Within optB86b-vdW, monoclinic SrPdMnSiGe (C2) (remark: doubtful: it includes the strain energy of another functional's geometry) is found to have an energy of mixing from SrPdMnGe2 and SrPdMnSi2 in the I-4m2 structure of 0.842 meV/atom. monoclinic ordered SrPdMnSi0.5Ge1.5 (C2) was studied in GGA-PBEsol, where its energy of mixing from SrPdMnGe2 and SrPdMnSi2 in the I-4m2 structure equals -0.289 meV/atom, its Poisson's ratio (Hill average) equals 0.268, its longitudinal speed of sound in a polycrystal equals 4.614 km/s, its transverse speed of sound in a polycrystal equals 2.598 km/s and its elastic Debye temperature equals 324.2 K.